DFT results

Within DFT (PBEsol), tetragonal Ni6PtMn (space group P4/mmm, tetragonal) (in the unit cell of MnFeNi6) is found to have a density of states within about 0.2 eV of the Fermi level of 1.589 states/eV per atom, a spin polarisation near the Fermi level of -19.10 % and a largest spin moment on one atom of 2.874 μB.

Within DFT (PBE), InC6 (space group P6/mmm) is found to have a density of states within about 0.2 eV of the Fermi level of 0.231 states/eV per atom.

Within DFT (PBEsol), LiMgH2 (space group P4/mmm) is found to have a density of states within about 0.2 eV of the Fermi level of 0.215 states/eV per atom and a mean Fermi velocity of 6.467 10⁵ m/s.

hexagonal MgTl3 (space group P63/mmc, hexagonal) (under uniaxial strain of +3% in the [11-20] direction) was studied in DFT-LDA, where its density of states within about 0.2 eV of the Fermi level equals 0.450 states/eV per atom, its energy relative to the unstrained cell equals -0.308 meV/atom and its uniaxial stress, positive in tension equals 0.048 GPa.